Computed values

formula  space group  case  method  remark  result
O vacancy with 2 neighboring O replaced by 2 N, near the a-Al<sub>2</sub>O<sub>3</sub>/a-SiO<sub>2</sub> interface  -  1.2 Å deep in a-Al<sub>2</sub>O<sub>3</sub>, measured from interface 1  HSE06 hybrid DFT  one site in one model; this method missed its lab check  isotropic N-14 hyperfine coupling constant of the atom with the largest spin density, charge state +3 23.3 MHz
reaction Sc(Me-amd)Cp2* → Sc(CH3NC(CH3)NCH2)Cp2* + H* on Al/Sc-terminated Al3Sc(111) precovered with 15.3 Al per nm²  -  2.03 nm² cell, Me-amd: N,N'-dimethylacetamidinate  rev-vdW-DF2  this method missed its lab check on clean surfaces' barriers; the surface itself rearranges; the layer rearranges into a higher form than its reference, and a lower one may exist; the clean surface was searched harder than the layer; only an estimate, as no saddle converged  ΔE<sub>TS</sub> relative to the clean surface (gas-phase reference for both) 0.53 eV
A-type lanthanum(III) oxide  -  Si<sub>La</sub>-Y<sub>La</sub> pair, charge 0, spin 1/2, about Cs symmetry, nucleus: Y with 7 O at 2.19 to 2.96 Å and 1 Si at 3.19 Å, part of the defect and with the most spin  HSE06 hybrid DFT  this charge is never the stable one; the isotropic part lacks core polarization  isotropic part of the ⁸⁹Y hyperfine tensor -17.3 MHz; ⁸⁹Y dipolar hyperfine coupling constant T (A∥ = A<sub>iso</sub> + 2T) -0.97 MHz
complex between the products RhF<sub>4</sub>I<sub>2</sub> and HF of the gas-phase RhF<sub>5</sub>I + HI protolysis  -  spin multiplicity 2  r2SCAN-D4//ωB97X-D3(BJ)  not checked against measurements; spin-contaminated; a ground state's spin is unsure  H<sub>rel</sub> (298 K, separated reactants as zero) -185.8 kJ/mol
wurtzite gallium(III) nitride  P6<sub>3</sub>mc, hexagonal  S<sub>N</sub>-Zn<sub>Ga</sub> pair, charge 0, atom: Zn with 3 N at 1.97 Å and 1 S at 2.27 Å, part of the defect  r2SCAN meta-GGA  -  ground-state Bader charge of Zn 1.05 e
near-interface V_N–H defect in the Al<sub>2</sub>SiO<sub>5</sub>/GaN(0001) stack  -  in the GaN, 0.8 Å away from interface 2 with Al<sub>2</sub>SiO<sub>5</sub>, nitrogen face (000-1)  TASK  one site in one model; the glass itself may hold the carrier; the passivant doesn't stay bonded at the defect; includes a wider rearrangement of the stack; its depth differs with its charge; the same calculation in HSE06 missed its lab check  Fermi level position above the GaN VBM where the stable charge state changes between +4 and +2 0.15 eV
an O vacancy with added N near the interface of amorphous HfO2 on amorphous SiO2 (model 2)  -  0.3 Å into the amorphous HfO2 from interface 1  HSE06 hybrid DFT  one site in one model; this method missed its lab check  defect level (+1/0) above E<sub>V</sub> of a-HfO<sub>2</sub> 2.32 eV; defect level (0/-1) above E<sub>V</sub> of a-HfO<sub>2</sub> 2.49 eV
initially bare Cu(111), then modified (added H: 4.6 per nm²)  -  recoil ejection of CuH from the surface, kick along the outward normal to the group CuH as a whole with ligands that it shared with its neighbours, which has 9 Cu-Cu, 1 Cu-H and 2 H-Cu bonds to the surface and whose Cu lies 0.91 Å below the highest atom, 0.66 nm² cell at 0 K, one trajectory after a recoil of 5.276 eV  r2SCAN molecular dynamics  -  magnetic moment summed over the atomic spheres of the CuH at 136.3 fs 0.00 μ_B
TS1, in water, for the OH⁻ anion, accompanied by N(CH<sub>3</sub>)<sub>4</sub>⁺, cleaving the Si-O bond of Si(OSiH<sub>3</sub>)<sub>3</sub>-OSiH<sub>3</sub> (SiO<sub>2</sub> cluster model)  -  3 further explicit waters, etchant at 1 mol/L, its parts already together, associative path; at this point: Si-O forms  ωB97M-V/SMD//B3LYP-D4  -  WBI of the Si–O bond to the leaving group 0.72; IAO net charge q(Si) of the central atom 1.89 e; intrinsic atomic orbital (IAO) charge of the departing oxygen -1.00 e; Wiberg bond index (WBI) for the incipient Si–O bond 0.18
elementary step SiH<sub>2</sub>Cl<sub>2</sub>* → SiHCl<sub>2</sub>* + H* on the Si termination of tetragonal WSi<sub>2</sub>(112) at 6.4 nm⁻² Br precoverage  -  1.24 nm² of surface per periodic cell  harmonic transition-state theory on r2SCAN+rVV10//rev-vdW-DF2  the same calculation in rev-vdW-DF2 missed its lab check on clean surfaces' barriers; the surface itself rearranges; an adsorbed state may be short-lived; the layer has a lower arrangement that the search missed; the barrier may be too high, as the path starts above the reactants' lowest state; the layer rearranges into a higher form than its reference, and a lower one may exist  log10 of the rate constant of the forward reaction in s⁻¹ at 200 °C -6.5; log10 of the rate constant of the forward reaction in s⁻¹ at 300 °C -3.3; log10 of the rate constant of the forward reaction in s⁻¹ at 400 °C -1.0
aqueous cleavage of the Si-O bond of SiF-O at a corner of the prism Si6O9, on the edge between its two triangles, whose other corners bear H (a cluster model of SiO2) by F⁻  -  3 extra explicit H2O, [etchant] = 1 M, associative pathway  ωB97M-V/SMD//B3LYP-D4  this method missed its lab check  ΔG<sub>RC</sub> relative to isolated reactants (T = 25 °C) 28.2 kJ/mol; free energy of the Si–F bond-forming transition state TS1 relative to the isolated reactants at 25 °C 37.7 kJ/mol; ΔG of the first intermediate (adduct) vs. separated reactants at 25 °C -1.9 kJ/mol; Gibbs energy of the Si–O bond-forming transition state (TS2) at 25 °C measured from the reactants at infinite separation 9.0 kJ/mol; Gibbs free energy of the second intermediate (adduct) relative to the separated reactants at 25 °C 2.0 kJ/mol; ΔG of TS3 vs. separated reactants (Si-O bond breaking, 3 H transfers, 25 °C) 48.2 kJ/mol
amorphous indium gallium zinc oxide with an atomic ratio of In:Ga:Zn = 1:3:2  -  Ga atom (bonded to 4 O; 3.36 Å from the defect) at an O vacancy holding one H (charge -1; as H on metal; the missing O was bonded to 2 Ga and 1 Zn; nearest metals Ga at 1.5 Å, Ga at 1.6 Å, Zn at 2.0 Å, Ga at 3.5 Å and Zn at 3.5 Å)  LAK on r2SCAN geometries  such values missed their lab check; a learned potential made the glass; metals trap two of the electrons, and in HSE06 such forms are almost never as stable as charge +1  ⁷¹Ga NMR quadrupolar coupling parameter C_Q -20.7 MHz